| Formula | Space group | Method | Result |
|---|---|---|---|
| Y2Co | Pnma | DFT-r2SCAN | plasma energy ħω_p 2.22 eV; Fermi velocity vF (rms) 2.03 ×10⁵ m/s; product of electrical resistivity ρ and carrier mean free path λ 21.8 ×10⁻¹⁶ Ω m²; lowest plasma frequency ωp 1.52 eV; largest principal plasma frequency 3.02 eV; ρλ along the most favorable axis 12.8 ×10⁻¹⁶ Ω m² |
| LaAlSn | P-6m2 | DFT-r2SCAN | plasma energy ħω_p 1.84 eV; Fermi velocity vF (rms) 4.49 ×10⁵ m/s; product of electrical resistivity ρ and carrier mean free path λ 74.3 ×10⁻¹⁶ Ω m²; lowest plasma frequency ωp 1.64 eV; largest principal plasma frequency 1.93 eV; ρλ along the most favorable axis 70.6 ×10⁻¹⁶ Ω m² |
| Mg2Rh2Ge3 | C2/m | DFT-r2SCAN | plasma energy ħω_p 4.79 eV; Fermi velocity vF (rms) 6.94 ×10⁵ m/s; product of electrical resistivity ρ and carrier mean free path λ 16.3 ×10⁻¹⁶ Ω m²; lowest plasma frequency ωp 4.16 eV; largest principal plasma frequency 5.42 eV; ρλ along the most favorable axis 13.2 ×10⁻¹⁶ Ω m² |
| CoGe2 (cobalt digermanide) | Fm-3m | DFT-r2SCAN | plasma energy ħω_p 5.73 eV; Fermi velocity vF (rms) 6.69 ×10⁵ m/s; product of electrical resistivity ρ and carrier mean free path λ 10.1 ×10⁻¹⁶ Ω m² |
| La2CuSbS6 | P2_1/c | DFT-r2SCAN | plasma energy ħω_p 0.46 eV; Fermi velocity vF (rms) 2.06 ×10⁵ m/s; product of electrical resistivity ρ and carrier mean free path λ 585 ×10⁻¹⁶ Ω m²; lowest plasma frequency ωp 0.27 eV; largest principal plasma frequency 0.55 eV; ρλ along the most favorable axis 471 ×10⁻¹⁶ Ω m² |
| delta-niobium dihydride | - | DFT-r2SCAN | plasma energy ħω_p 6.05 eV; Fermi velocity vF (rms) 5.96 ×10⁵ m/s; product of electrical resistivity ρ and carrier mean free path λ 8.17 ×10⁻¹⁶ Ω m² |
| Sr3Pt5In6 | Pmmn | DFT-r2SCAN | plasma energy ħω_p 3.70 eV; Fermi velocity vF (rms) 4.84 ×10⁵ m/s; product of electrical resistivity ρ and carrier mean free path λ 18.7 ×10⁻¹⁶ Ω m²; lowest plasma frequency ωp 2.31 eV; largest principal plasma frequency 4.91 eV; ρλ along the most favorable axis 11.0 ×10⁻¹⁶ Ω m² |
| TaNbVRu | F-43m | DFT-r2SCAN | plasma energy ħω_p 4.97 eV; Fermi velocity vF (rms) 5.64 ×10⁵ m/s; product of electrical resistivity ρ and carrier mean free path λ 11.9 ×10⁻¹⁶ Ω m²; transport spin polarisation -59 % |
| Ta4CoP | I422 | DFT-r2SCAN | plasma energy ħω_p 1.69 eV; Fermi velocity vF (rms) 2.44 ×10⁵ m/s; product of electrical resistivity ρ and carrier mean free path λ 47.7 ×10⁻¹⁶ Ω m²; lowest plasma frequency ωp 1.55 eV; largest principal plasma frequency 1.93 eV; ρλ along the most favorable axis 40.8 ×10⁻¹⁶ Ω m² |
| Nb2BN | Cmcm | DFT-r2SCAN | plasma energy ħω_p 4.67 eV; Fermi velocity vF (rms) 5.84 ×10⁵ m/s; product of electrical resistivity ρ and carrier mean free path λ 14.8 ×10⁻¹⁶ Ω m²; lowest plasma frequency ωp 3.06 eV; largest principal plasma frequency 5.58 eV; ρλ along the most favorable axis 11.3 ×10⁻¹⁶ Ω m² |
| Sc3Pd4In4 | Immm | DFT-r2SCAN | plasma energy ħω_p 3.47 eV; Fermi velocity vF (rms) 4.66 ×10⁵ m/s; product of electrical resistivity ρ and carrier mean free path λ 21.1 ×10⁻¹⁶ Ω m²; lowest plasma frequency ωp 2.54 eV; largest principal plasma frequency 4.36 eV; ρλ along the most favorable axis 12.3 ×10⁻¹⁶ Ω m² |
| Ca4PdIn | C2/c | DFT-r2SCAN | plasma energy ħω_p 2.54 eV; Fermi velocity vF (rms) 3.50 ×10⁵ m/s; product of electrical resistivity ρ and carrier mean free path λ 28.8 ×10⁻¹⁶ Ω m²; lowest plasma frequency ωp 2.35 eV; largest principal plasma frequency 2.80 eV; ρλ along the most favorable axis 24.7 ×10⁻¹⁶ Ω m² |